Relaxed structures from a DFT study of N on As's site next to interstitial H in GaAs (F-43m)

They can include metastable forms and reference structures, such as a clean host or a free molecule. Learned potentials proposed many of the starting structures, and made any amorphous part.

A periodic cell (As107Ga108HN, net moment 1 μB), relaxed in HSE06:
217
Lattice="0 0 -17.0037 17.0042 0 0 0 -17.0043 0" pbc="T T T"
Ga 11.336 -16.99 -16.996
Ga 0.015 -5.669 -16.996
Ga 11.365 -5.64 -16.966
Ga 14.183 -2.822 -16.992
As 1.42 -15.585 -15.589
As 7.089 -15.592 -15.599
As 12.754 -15.573 -15.585
As 4.25 -12.754 -15.599
As 9.923 -12.72 -15.624
As 15.583 -12.746 -15.591
As 1.412 -9.915 -15.599
As 7.089 -9.915 -15.597
As 12.742 -9.911 -15.599
As 4.284 -7.081 -15.624
As 9.923 -7.081 -15.595
As 15.581 -7.08 -15.594
As 1.431 -4.251 -15.584
As 7.093 -4.263 -15.6
As 12.774 -4.23 -15.558
As 4.258 -1.421 -15.591
As 9.924 -1.424 -15.595
As 15.597 -1.407 -15.578
Ga 14.168 -16.999 -14.165
Ga 5.665 -14.178 -14.184
Ga 17 -14.169 -14.175
Ga 11.33 -14.15 -14.183
Ga 2.827 -11.339 -14.184
Ga 8.503 -11.336 -14.181
Ga 14.16 -11.332 -14.178
Ga 5.669 -8.502 -14.18
Ga 11.333 -8.497 -14.172
Ga 16.994 -8.502 -14.18
Ga 2.855 -5.676 -14.183
Ga 8.508 -5.672 -14.172
Ga 14.178 -5.669 -14.156
Ga 0.006 -2.837 -14.164
Ga 5.673 -2.846 -14.179
Ga 11.336 -2.826 -14.156
Ga 2.835 -0.005 -14.174
Ga 8.503 -0.011 -14.18
As 4.251 -15.593 -12.759
As 9.924 -15.601 -12.768
As 15.585 -15.585 -12.751
As 1.411 -12.753 -12.759
As 7.084 -12.762 -12.77
As 12.747 -12.746 -12.754
As 4.242 -9.921 -12.77
As 9.917 -9.919 -12.758
As 15.576 -9.915 -12.758
As 1.403 -7.081 -12.767
As 7.085 -7.088 -12.757
As 4.258 -4.258 -12.754
As 9.918 -4.253 -12.75
As 1.42 -1.419 -12.751
As 7.089 -1.429 -12.758
As 12.751 -7.086 -12.75
As 15.59 -4.251 -12.74
As 12.754 -1.414 -12.74
Ga 8.496 -14.194 -11.359
Ga 5.656 -11.349 -11.358
Ga 2.811 -8.509 -11.359
Ga 2.827 -14.178 -11.344
Ga 14.161 -14.171 -11.337
Ga 11.331 -11.331 -11.332
Ga 16.991 -11.339 -11.344
Ga 8.496 -8.509 -11.339
Ga 14.163 -8.503 -11.327
Ga 5.674 -5.674 -11.332
Ga 11.33 -5.675 -11.331
Ga 16.991 -5.676 -11.316
Ga 2.834 -2.845 -11.337
Ga 8.501 -2.842 -11.328
Ga 14.164 -2.841 -11.321
Ga 5.665 -0.015 -11.344
Ga 11.33 -0.013 -11.316
Ga 17 -0.005 -11.335
As 1.412 -15.593 -9.92
As 7.083 -15.605 -9.929
As 12.747 -15.587 -9.912
As 4.242 -12.762 -9.928
As 9.915 -12.782 -9.949
As 15.576 -12.754 -9.92
As 1.4 -9.921 -9.928
As 7.069 -9.935 -9.941
As 12.742 -9.911 -9.906
As 4.222 -7.089 -9.948
As 9.911 -7.092 -9.917
As 15.551 -7.081 -9.886
As 1.416 -4.258 -9.912
As 7.094 -4.262 -9.906
As 12.741 -4.264 -9.903
As 9.923 -1.453 -9.887
As 4.25 -1.429 -9.92
As 15.583 -1.421 -9.913
Ga 5.656 -14.193 -8.515
Ga 11.33 -14.166 -8.497
Ga 16.991 -14.178 -8.505
Ga 8.478 -11.383 -8.548
Ga 2.813 -11.349 -8.514
Ga 14.163 -11.334 -8.499
Ga 5.623 -8.527 -8.548
Ga 11.316 -8.501 -8.481
Ga 16.994 -8.502 -8.501
Ga 2.838 -5.674 -8.497
Ga 8.504 -5.688 -8.48
Ga 5.671 -2.842 -8.499
Ga 16.996 -2.846 -8.498
Ga 2.826 -0.015 -8.505
Ga 8.503 -0.011 -8.501
Ga 14.159 -0.009 -8.498
Ga 14.106 -5.683 -8.441
Ga 11.323 -2.897 -8.442
As 4.242 -15.605 -7.087
As 9.917 -15.591 -7.086
As 15.576 -15.592 -7.081
As 1.4 -12.762 -7.087
As 7.069 -12.776 -7.102
As 12.742 -12.739 -7.077
As 9.89 -9.974 -7.141
As 4.23 -9.935 -7.101
As 15.578 -9.915 -7.082
As 1.413 -7.088 -7.085
As 7.031 -7.113 -7.14
As 4.265 -4.262 -7.077
As 15.575 -4.263 -7.077
As 1.412 -1.429 -7.082
As 7.089 -1.426 -7.081
As 12.742 -1.429 -7.077
As 12.657 -7.079 -6.98
As 9.927 -4.346 -6.981
Ga 8.377 -8.63 -5.794
Ga 2.811 -14.194 -5.674
Ga 8.496 -14.174 -5.675
Ga 14.162 -14.162 -5.669
Ga 5.623 -11.383 -5.693
Ga 11.316 -11.314 -5.667
Ga 16.994 -11.336 -5.668
Ga 2.831 -8.509 -5.674
Ga 14.155 -8.501 -5.668
Ga -0.002 -5.672 -5.662
Ga 5.69 -5.688 -5.666
Ga 8.503 -2.851 -5.667
Ga 2.843 -2.842 -5.669
Ga 14.164 -2.841 -5.666
Ga 5.669 -0.011 -5.668
Ga 11.332 -0.002 -5.663
Ga 16.994 -0.011 -5.668
Ga 11.258 -5.747 -5.375
H 9.639 -7.368 -4.532
As 7.085 -15.591 -4.254
As 12.75 -15.584 -4.252
As 4.222 -12.782 -4.256
As 9.912 -12.75 -4.259
As 7.03 -9.974 -4.28
As 1.413 -9.919 -4.254
As 4.253 -7.092 -4.259
As 1.42 -4.253 -4.252
As 1.402 -15.601 -4.247
As 15.55 -12.72 -4.248
As 12.658 -9.814 -4.245
As 15.58 -7.081 -4.248
As 7.189 -4.346 -4.243
As 12.77 -4.234 -4.2
As 4.284 -1.453 -4.247
As 9.922 -1.425 -4.248
As 15.58 -1.424 -4.246
N 10.238 -6.767 -3.933
Ga 8.504 -11.314 -2.855
Ga 5.689 -8.501 -2.855
Ga 11.259 -8.211 -2.912
Ga 8.795 -5.747 -2.912
Ga 14.178 -16.99 -2.834
Ga 5.674 -14.166 -2.84
Ga 11.33 -14.165 -2.841
Ga 16.991 -14.15 -2.841
Ga 2.838 -11.331 -2.84
Ga 14.107 -11.275 -2.848
Ga -0.002 -8.497 -2.838
Ga 2.839 -5.675 -2.841
Ga 14.208 -5.64 -2.805
Ga 5.729 -2.897 -2.847
Ga 0.015 -2.826 -2.834
Ga 11.365 -2.796 -2.806
Ga 2.854 -0.013 -2.841
Ga 8.508 -0.002 -2.838
As 9.925 -9.814 -1.513
As 7.19 -7.079 -1.514
As 4.259 -15.587 -1.424
As 9.918 -15.584 -1.42
As 15.59 -15.573 -1.417
As 1.417 -12.746 -1.424
As 7.094 -12.739 -1.429
As 12.74 -12.736 -1.43
As 4.264 -9.911 -1.429
As 15.575 -9.911 -1.428
As 1.42 -7.086 -1.42
As 12.771 -7.035 -1.399
As 4.268 -4.264 -1.43
As 9.97 -4.234 -1.401
As 15.617 -4.23 -1.397
As 1.431 -1.414 -1.417
As 7.094 -1.429 -1.429
As 12.774 -1.387 -1.397
Ga 11.323 -11.275 -0.064
Ga 5.73 -5.683 -0.064
Ga 0.006 -16.999 -0.003
Ga 2.833 -14.171 -0.01
Ga 8.501 -14.162 -0.008
Ga 14.164 -14.155 -0.007
Ga 5.671 -11.334 -0.008
Ga 16.996 -11.332 -0.011
Ga 2.843 -8.503 -0.008
Ga 8.503 -8.501 -0.016
Ga 14.165 -8.501 -0.006
Ga 2.849 -2.841 -0.007
Ga 8.504 -2.841 -0.006
Ga 5.673 -0.009 -0.012

A periodic cell (As107Ga108HN, net moment 1 μB), relaxed in HSE06:
217
Lattice="0 0 -17.0037 17.0042 0 0 0 -17.0043 0" pbc="T T T"
Ga 8.516 -14.151 -16.986
Ga 5.686 -11.321 -16.987
As 1.499 -15.597 -15.68
As 4.24 -1.332 -15.679
As 7.101 -15.58 -15.572
As 12.753 -15.588 -15.593
As 15.598 -12.765 -15.601
As 4.258 -12.737 -15.574
As 9.933 -12.741 -15.577
As 1.422 -9.928 -15.598
As 7.095 -9.903 -15.577
As 12.761 -9.919 -15.589
As 4.248 -7.083 -15.593
As 9.917 -7.075 -15.589
As 15.59 -7.086 -15.595
As 1.419 -4.244 -15.598
As 7.071 -4.238 -15.602
As 12.75 -4.247 -15.595
As 9.909 -1.41 -15.597
As 15.592 -1.413 -15.598
Ga 0.055 -14.179 -14.232
Ga 5.687 -14.151 -14.157
Ga 11.344 -14.17 -14.169
Ga 2.833 -11.328 -14.163
Ga 8.509 -11.328 -14.164
Ga 14.182 -11.341 -14.177
Ga 0.002 -8.508 -14.182
Ga 5.667 -8.492 -14.17
Ga 11.338 -8.498 -14.175
Ga 2.833 -5.661 -14.18
Ga 8.495 -5.654 -14.177
Ga 14.167 -5.669 -14.18
Ga -0.001 -2.834 -14.18
Ga 5.658 -2.777 -14.232
Ga 11.329 -2.831 -14.181
Ga 2.833 0.001 -14.184
Ga 8.51 0 -14.162
Ga 14.175 0 -14.179
As 4.252 -15.584 -12.765
As 9.92 -15.58 -12.752
As 15.617 -15.583 -12.791
As 1.422 -12.761 -12.765
As 12.762 -12.753 -12.755
As 4.256 -9.916 -12.753
As 15.592 -9.921 -12.758
As 1.419 -7.088 -12.765
As 7.083 -7.075 -12.756
As 12.753 -7.083 -12.757
As 15.584 -4.252 -12.764
As 4.254 -4.218 -12.791
As 9.915 -4.244 -12.758
As 1.417 -1.415 -12.765
As 7.076 -1.41 -12.764
As 12.749 -1.413 -12.764
As 7.096 -12.741 -12.739
As 9.923 -9.913 -12.749
Ga 14.186 -14.177 -11.352
Ga 5.661 -5.65 -11.352
Ga 5.662 -17 -11.341
Ga 2.837 -14.175 -11.341
Ga 8.504 -14.17 -11.328
Ga 0.001 -11.346 -11.344
Ga 5.667 -11.333 -11.329
Ga 11.338 -11.339 -11.334
Ga 2.832 -8.504 -11.34
Ga 8.498 -8.498 -11.335
Ga 14.169 -8.506 -11.342
Ga 11.331 -5.668 -11.342
Ga 17.001 -5.674 -11.348
Ga 2.833 -2.833 -11.348
Ga 8.491 -2.831 -11.343
Ga 14.163 -2.836 -11.348
Ga 0 0 -11.348
Ga 11.333 0 -11.34
As 1.415 -15.59 -9.926
As 7.08 -15.588 -9.92
As 12.746 -15.583 -9.927
As 4.248 -12.756 -9.92
As 9.917 -12.753 -9.911
As 15.59 -12.759 -9.922
As 1.419 -9.928 -9.925
As 7.083 -9.919 -9.911
As 12.753 -9.921 -9.92
As 4.254 -7.089 -9.927
As 9.915 -7.083 -9.92
As 15.585 -7.089 -9.926
As 1.415 -4.257 -9.934
As 12.747 -4.251 -9.926
As 7.078 -4.247 -9.922
As 4.247 -1.417 -9.926
As 9.909 -1.413 -9.924
As 15.58 -1.417 -9.934
Ga 0.001 -14.176 -8.502
Ga 5.658 -14.179 -8.5
Ga 11.321 -14.177 -8.487
Ga 2.833 -11.343 -8.497
Ga 8.496 -11.341 -8.491
Ga 14.167 -11.344 -8.505
Ga 5.661 -8.516 -8.487
Ga 11.331 -8.506 -8.504
Ga 17.001 -8.513 -8.51
Ga 2.829 -5.679 -8.515
Ga 8.493 -5.669 -8.505
Ga 14.163 -5.673 -8.51
Ga 5.66 -2.832 -8.503
Ga 11.325 -2.836 -8.51
Ga 16.995 -2.842 -8.519
Ga 2.828 -0.005 -8.507
Ga 8.493 0 -8.497
Ga 14.158 -0.004 -8.515
As 4.241 -15.594 -7.084
As 9.882 -15.583 -7.055
As 15.573 -15.592 -7.1
As 1.419 -12.761 -7.081
As 7.071 -12.765 -7.075
As 12.75 -12.759 -7.083
As 4.254 -9.953 -7.056
As 9.915 -9.921 -7.081
As 15.584 -9.927 -7.089
As 1.415 -7.098 -7.094
As 7.078 -7.086 -7.083
As 12.747 -7.089 -7.088
As 4.244 -4.262 -7.1
As 9.909 -4.252 -7.089
As 15.579 -4.257 -7.094
As 1.404 -1.428 -7.102
As 7.075 -1.413 -7.081
As 12.739 -1.417 -7.093
Ga 2.819 -14.192 -5.656
Ga 14.171 -14.176 -5.668
Ga -0.001 -11.344 -5.67
Ga 11.329 -11.346 -5.667
Ga 2.833 -8.512 -5.669
Ga 8.491 -8.508 -5.667
Ga 14.163 -8.513 -5.672
Ga 5.66 -5.666 -5.668
Ga 11.324 -5.674 -5.672
Ga 16.994 -5.684 -5.679
Ga 2.813 -2.854 -5.689
Ga 8.493 -2.834 -5.67
Ga 14.153 -2.842 -5.678
Ga 5.644 -0.013 -5.658
Ga 11.325 0 -5.669
Ga 16.983 -0.019 -5.69
Ga 8.44 -14.179 -5.613
Ga 5.658 -11.395 -5.614
As 1.397 -15.619 -4.272
As 12.747 -15.59 -4.254
As 1.417 -9.929 -4.252
As 4.246 -7.089 -4.254
As 15.579 -7.098 -4.254
As 1.404 -4.266 -4.265
As 12.739 -4.257 -4.254
As 4.217 -1.434 -4.272
As 9.907 -1.415 -4.252
As 15.571 -1.428 -4.264
As 6.992 -15.597 -4.17
As 4.242 -12.842 -4.17
As 9.908 -12.761 -4.247
As 15.592 -12.761 -4.25
As 7.075 -9.928 -4.246
As 12.748 -9.928 -4.25
As 9.908 -7.088 -4.249
As 7.075 -4.244 -4.25
Ga 16.984 -2.854 -2.855
Ga 2.842 -16.994 -2.827
Ga 0.012 -14.192 -2.85
Ga 11.332 -14.175 -2.832
Ga 2.832 -11.35 -2.836
Ga 8.509 -11.328 -2.836
Ga 14.175 -11.343 -2.836
Ga -0.001 -8.512 -2.836
Ga 5.661 -8.505 -2.832
Ga 11.333 -8.504 -2.836
Ga 2.828 -5.671 -2.841
Ga 8.493 -5.661 -2.836
Ga 14.158 -5.679 -2.84
Ga 5.644 -2.82 -2.85
Ga 11.324 -2.833 -2.836
Ga 8.488 0.001 -2.836
Ga 14.166 -0.005 -2.841
Ga 5.566 -14.271 -2.613
As 1.397 -1.434 -1.451
As 9.908 -15.584 -1.416
As 15.588 -15.594 -1.427
As 1.499 -12.842 -1.427
As 12.753 -12.756 -1.421
As 7.099 -12.737 -1.411
As 15.617 -9.953 -1.415
As 4.252 -9.928 -1.417
As 9.92 -9.916 -1.413
As 1.415 -7.089 -1.422
As 7.08 -7.083 -1.421
As 12.746 -7.089 -1.415
As 15.573 -4.262 -1.425
As 4.241 -4.247 -1.427
As 9.882 -4.219 -1.415
As 12.747 -1.417 -1.422
As 6.994 -1.332 -1.429
N 4.767 -15.072 -0.902
H 5.359 -14.477 -0.31
Ga 5.567 -16.782 -0.102
Ga 3.056 -14.271 -0.103
Ga 11.332 -17 -0.007
Ga 14.173 -14.179 -0.011
Ga 0.054 -11.395 -0.01
Ga 11.344 -11.333 -0.002
Ga 2.837 -8.505 -0.008
Ga 8.503 -8.492 -0.002
Ga 14.186 -8.516 -0.008
Ga 0.001 -5.666 -0.009
Ga 5.658 -5.663 -0.011
Ga 11.32 -5.65 -0.008
Ga 2.819 -2.82 -0.025
Ga 8.441 -2.777 -0.011
Ga 14.17 -2.832 -0.008
Ga 0.011 -0.013 -0.025

A periodic cell (As107Ga108HN, charge -1), relaxed in HSE06:
217
Lattice="0 0 -17.0037 17.0042 0 0 0 -17.0043 0" pbc="T T T"
Ga 11.336 -16.985 -16.996
Ga 14.176 -8.499 -16.998
Ga 0.02 -5.669 -16.995
Ga 11.37 -5.636 -16.963
Ga 8.507 -2.83 -16.998
Ga 14.185 -2.82 -16.989
As 1.421 -15.584 -15.588
As 7.09 -15.592 -15.6
As 12.755 -15.57 -15.584
As 4.251 -12.753 -15.6
As 9.922 -12.718 -15.625
As 15.583 -12.745 -15.592
As 1.412 -9.915 -15.6
As 7.09 -9.914 -15.6
As 12.742 -9.911 -15.6
As 4.285 -7.082 -15.624
As 9.924 -7.08 -15.595
As 15.589 -7.077 -15.586
As 1.435 -4.25 -15.582
As 7.093 -4.264 -15.6
As 12.777 -4.227 -15.551
As 4.26 -1.422 -15.591
As 9.927 -1.415 -15.586
As 15.599 -1.406 -15.575
Ga 14.167 -16.997 -14.163
Ga 5.666 -14.178 -14.185
Ga 17 -14.168 -14.175
Ga 11.328 -14.147 -14.184
Ga 2.827 -11.339 -14.185
Ga 8.502 -11.334 -14.181
Ga 14.157 -11.332 -14.178
Ga 5.672 -8.503 -14.18
Ga 11.332 -8.497 -14.171
Ga 16.997 -8.503 -14.177
Ga 2.857 -5.678 -14.182
Ga 8.508 -5.673 -14.17
Ga 14.18 -5.669 -14.15
Ga 0.007 -2.837 -14.163
Ga 5.674 -2.849 -14.178
Ga 11.336 -2.825 -14.151
Ga 2.837 -0.005 -14.174
Ga 8.502 -0.009 -14.177
As 4.252 -15.593 -12.758
As 9.925 -15.602 -12.77
As 1.412 -12.753 -12.759
As 7.083 -12.764 -12.771
As 12.746 -12.745 -12.753
As 4.242 -9.922 -12.771
As 9.916 -9.919 -12.755
As 15.574 -9.915 -12.758
As 1.402 -7.081 -12.768
As 7.086 -7.089 -12.754
As 4.26 -4.259 -12.752
As 7.09 -1.432 -12.758
As 15.586 -15.584 -12.749
As 12.75 -7.086 -12.746
As 9.919 -4.255 -12.746
As 15.592 -4.25 -12.736
As 1.421 -1.42 -12.749
As 12.755 -1.413 -12.736
Ga 8.499 -14.198 -11.362
Ga 5.66 -11.346 -11.356
Ga 2.809 -8.507 -11.361
Ga 2.828 -14.177 -11.342
Ga 14.159 -14.171 -11.336
Ga 11.33 -11.332 -11.329
Ga 16.989 -11.339 -11.343
Ga 8.496 -8.511 -11.328
Ga 14.159 -8.506 -11.323
Ga 5.674 -5.676 -11.326
Ga 11.324 -5.682 -11.321
Ga 16.993 -5.678 -11.313
Ga 2.835 -2.847 -11.335
Ga 8.499 -2.847 -11.322
Ga 14.162 -2.843 -11.316
Ga 5.666 -0.018 -11.343
Ga 11.328 -0.012 -11.314
Ga 17 -0.005 -11.334
As 9.911 -12.788 -9.956
As 4.218 -7.095 -9.953
As 1.412 -15.593 -9.919
As 7.083 -15.607 -9.93
As 12.747 -15.587 -9.91
As 4.242 -12.762 -9.928
As 15.574 -12.753 -9.919
As 1.399 -9.922 -9.928
As 7.067 -9.94 -9.937
As 12.737 -9.908 -9.901
As 9.909 -7.095 -9.904
As 15.55 -7.082 -9.885
As 1.418 -4.259 -9.91
As 7.099 -4.27 -9.899
As 12.74 -4.266 -9.899
As 9.924 -1.453 -9.886
As 4.252 -1.431 -9.919
As 15.584 -1.422 -9.911
Ga 5.659 -14.193 -8.512
Ga 11.329 -14.162 -8.498
Ga 16.989 -14.178 -8.504
Ga 8.491 -11.381 -8.542
Ga 2.814 -11.346 -8.51
Ga 14.157 -11.333 -8.499
Ga 5.629 -8.515 -8.541
Ga 11.29 -8.528 -8.456
Ga 16.994 -8.503 -8.499
Ga 2.844 -5.676 -8.497
Ga 8.478 -5.717 -8.451
Ga 5.673 -2.849 -8.497
Ga 16.996 -2.849 -8.497
Ga 2.827 -0.018 -8.504
Ga 8.503 -0.012 -8.499
Ga 14.157 -0.01 -8.497
Ga 14.1 -5.692 -8.434
Ga 11.315 -2.904 -8.435
As 4.241 -15.607 -7.087
As 9.916 -15.589 -7.085
As 15.574 -15.592 -7.081
As 1.399 -12.764 -7.087
As 7.065 -12.774 -7.105
As 12.736 -12.734 -7.073
As 9.832 -9.956 -7.126
As 4.233 -9.94 -7.104
As 15.574 -9.914 -7.08
As 7.051 -7.176 -7.119
As 1.416 -7.089 -7.084
As 4.272 -4.27 -7.072
As 15.574 -4.264 -7.077
As 1.413 -1.432 -7.081
As 7.091 -1.431 -7.079
As 12.742 -1.431 -7.076
As 12.648 -7.079 -6.978
As 9.929 -4.355 -6.978
Ga 2.809 -14.198 -5.672
Ga 8.495 -14.163 -5.675
Ga 14.158 -14.158 -5.672
Ga 5.628 -11.381 -5.68
Ga 11.289 -11.287 -5.695
Ga 16.994 -11.334 -5.668
Ga 2.843 -8.511 -5.675
Ga 14.147 -8.498 -5.665
Ga 0 -5.673 -5.662
Ga 5.719 -5.717 -5.692
Ga 8.507 -2.86 -5.664
Ga 2.848 -2.847 -5.671
Ga 14.177 -2.83 -5.663
Ga 5.672 -0.012 -5.668
Ga 11.332 -0.001 -5.663
Ga 16.998 -0.009 -5.669
Ga 8.572 -8.446 -5.599
Ga 11.278 -5.729 -5.356
H 9.732 -7.271 -4.439
As 7.085 -15.589 -4.255
As 12.749 -15.58 -4.252
As 4.214 -12.787 -4.259
As 9.908 -12.736 -4.262
As 7.044 -9.956 -4.338
As 1.415 -9.919 -4.255
As 4.266 -7.095 -4.261
As 1.424 -4.255 -4.251
As 1.4 -15.602 -4.246
As 15.549 -12.719 -4.248
As 12.649 -9.811 -4.245
As 15.58 -7.08 -4.246
As 7.193 -4.355 -4.241
As 12.792 -4.213 -4.197
As 4.285 -1.453 -4.247
As 9.924 -1.424 -4.247
As 15.588 -1.415 -4.244
N 10.333 -6.67 -3.837
Ga 8.475 -11.287 -2.881
Ga 14.099 -11.268 -2.856
Ga 5.714 -8.528 -2.881
Ga 11.275 -8.193 -2.895
Ga 8.814 -5.729 -2.893
Ga 5.735 -2.904 -2.855
Ga 14.179 -16.985 -2.834
Ga 5.672 -14.162 -2.841
Ga 11.322 -14.154 -2.849
Ga 16.991 -14.147 -2.843
Ga 2.842 -11.332 -2.841
Ga -0.001 -8.497 -2.838
Ga 2.85 -5.682 -2.847
Ga 14.211 -5.636 -2.8
Ga 0.02 -2.825 -2.834
Ga 11.369 -2.793 -2.801
Ga 2.856 -0.012 -2.842
Ga 8.507 -0.001 -2.839
As 9.925 -9.811 -1.522
As 7.193 -7.079 -1.523
As 4.26 -15.587 -1.424
As 9.919 -15.58 -1.422
As 15.591 -15.57 -1.416
As 1.417 -12.745 -1.424
As 7.097 -12.734 -1.434
As 12.738 -12.733 -1.432
As 4.269 -9.908 -1.434
As 15.574 -9.911 -1.429
As 1.424 -7.086 -1.421
As 12.793 -7.034 -1.378
As 4.272 -4.266 -1.431
As 9.973 -4.213 -1.379
As 15.623 -4.227 -1.393
As 1.434 -1.413 -1.415
As 7.094 -1.431 -1.429
As 12.777 -1.381 -1.393
Ga 11.314 -11.268 -0.071
Ga 5.737 -5.692 -0.07
Ga 0.007 -16.997 -0.003
Ga 2.834 -14.171 -0.012
Ga 8.498 -14.158 -0.012
Ga 14.161 -14.15 -0.009
Ga 5.672 -11.333 -0.013
Ga 16.996 -11.332 -0.013
Ga 2.847 -8.506 -0.011
Ga 8.506 -8.498 -0.024
Ga 2.854 -2.843 -0.008
Ga 5.674 -0.01 -0.014
